Calculated properties

Q: What does r²SCAN give for Fe15Ir (Pm-3m)?
A: The Fe 3d PDOS at EF (states/eV/Fe atom) is 0.67 and the Ir 5d PDOS at EF (states/eV/Ir atom) is 0.44.